[r2SCAN meta-GGA] ZnW in P2_1/m, no. 11: mean W-site bond distance (CN = 14) = 2.863 Å
[r2SCAN meta-GGA] ZrTiW4Mo6 in C2/m: mean W-site bond distance (CN = 14) = 2.933 Å
[r2SCAN meta-GGA] W3Mo5 in C2: mean W-site bond distance (CN = 14) = 2.916 Å
[r2SCAN meta-GGA] WTiGeSi3 in C2, no. 5: mean W-site bond distance (CN = 14) = 2.843 Å